Calculated properties

[DFT-LDA] wurtzite cadmium sulfide (#186): calculated electronic band gap = 1.03 eV; vs experimental value: band gap 2.45 eV (wurtzite, direct)